formula, case, functional, remark, result
a-HfO2 slab with 6.7 surface OH per nm², "methoxo(methyl)bis(methylcyclopentadienyl)hafnium adsorbed on a full inhibitor layer of ethanol (bound by EtOH + OH* → C2H5O* + H2O; 5.9 per nm²), less one molecule per cell,, 1.19 nm² cell", transition-state theory on r²SCAN+rVV10, not checked against measurements; one patch of a glass that a learned potential made; with estimated vibrations, Arrhenius desorption activation energy of the intact molecule at 250 °C 0.84 eV; log10 of the frequency factor for molecular desorption in s⁻¹ at 250 °C 18.8; log10 of the molecular desorption rate constant in s⁻¹ at 150 °C 8.7; log10 of the molecular desorption rate constant in s⁻¹ at 250 °C 10.6; log10 of the molecular desorption rate constant in s⁻¹ at 350 °C 11.9
TiN(111) with F adsorbed at full coverage in the would-be N positions of the next layer, "MoCl5 adsorbed, 0.93 nm² cell", transition-state theory on r²SCAN+rVV10, not checked against measurements, Arrhenius desorption activation energy of the intact molecule at 250 °C 0.74 eV; log10 of the frequency factor for molecular desorption in s⁻¹ at 250 °C 17.0; log10 of the molecular desorption rate constant in s⁻¹ at 150 °C 8.1; log10 of the molecular desorption rate constant in s⁻¹ at 250 °C 9.8; log10 of the molecular desorption rate constant in s⁻¹ at 350 °C 10.9; log10 of the molecular desorption rate constant in s⁻¹ at 450 °C 11.7
clean (110) facet of W, "Mo(CO)6 adsorbed on a full inhibitor layer of (dimethylamino)dimethyl(octyl)silane (bound by SiMe2(nOct)(NMe2) → SiC11H26N* + CH3*; 1.3 per nm²), 1.48 nm² cell", transition-state theory on r²SCAN+rVV10, not checked against measurements; it binds more strongly between the inhibitors; with estimated vibrations, Arrhenius desorption activation energy of the intact molecule at 250 °C 0.56 eV; log10 of the frequency factor for molecular desorption in s⁻¹ at 250 °C 16.4; log10 of the molecular desorption rate constant in s⁻¹ at 150 °C 9.8; log10 of the molecular desorption rate constant in s⁻¹ at 250 °C 11.1; log10 of the molecular desorption rate constant in s⁻¹ at 350 °C 11.9
clean (111) facet of Cu, "H2O adsorbed on a full inhibitor layer of butanoic acid (bound by nPrCOOH → C4H7O2* + ½ H2; 6.1 per nm²), 1.48 nm² cell", transition-state theory on r²SCAN+rVV10, "this method missed its lab check on layers' densities and losses; includes a rearrangement of the surface; may be too slow, as its settled product isn't used", Arrhenius desorption activation energy of the intact molecule at 250 °C 0.72 eV; log10 of the frequency factor for molecular desorption in s⁻¹ at 250 °C 17.1; log10 of the molecular desorption rate constant in s⁻¹ at 150 °C 8.4; log10 of the molecular desorption rate constant in s⁻¹ at 250 °C 10.1; log10 of the molecular desorption rate constant in s⁻¹ at 350 °C 11.2; log10 of the molecular desorption rate constant in s⁻¹ at 450 °C 12.0